We ran HSE on Rb2Cd2Po2S (C2/m) and found that its calculated band gap is 1.68 eV. We ran r2SCAN+rVV10 on Cs2O3Ru (P-62c) and found that its calculated band gap is 1.98 eV. When Ca7Ni4Sn13 (P4/m) is calculated with r²SCAN, the calculated band gap is 0.00 eV. We ran HSE on Br6TiTl2 (Fm-3m) and found that its calculated band gap is 2.47 eV. We ran HSE on Fr2I2K2O (I4/mmm) and found that its calculated band gap is 2.36 eV. We ran HSE on RbSrVSe4 (P21/m) and found that its calculated band gap is 1.86 eV. We ran HSE on CaCdF8NaY (I-4m2) and found that its calculated band gap is 7.49 eV. We ran HSE on Br2Cs2NpSe2 (I4/mmm) and found that its calculated band gap is 1.22 eV. We ran HSE on Li2NpRb2Se4 (C2/m) and found that its calculated band gap is 2.30 eV. We ran HSE on Te3ThTl2 (C2/m) and found that its calculated band gap is 1.75 eV. When Hf2Se6V (C2/m) is calculated with HSE, the calculated band gap is 0.00 eV. When BaLiO3Y (Cmcm) is calculated with HSE, the calculated band gap is 4.54 eV. When La2Ir4GaSn3 (P-4m2) is calculated with r²SCAN, the calculated band gap is 0.00 eV. We ran HSE on Fr3H5Mg (I4/mcm) and found that its calculated band gap is 3.13 eV. We ran HSE on HfFeIrGa (F-43m) and found that its calculated band gap is 0.54 eV. We ran HSE on Cs2LaPuSe4 (P2/m) and found that its calculated band gap is 2.05 eV.